Computed values

According to DFT-r2SCAN, ZnCdCu4O6 in Pmm2 has a bulk elastic modulus of 97 GPa.

At the DFT-PBEsol level, LaTiN2 in No. 166 shows a bulk elastic modulus of 194 GPa.

According to DFT-PBEsol, ZrOsIrAl in F-43m has a bulk elastic modulus of 238 GPa.

According to MACE-MPA-0 (machine-learned potential), TaW6 in No. 166 has a bulk elastic modulus of 356 GPa.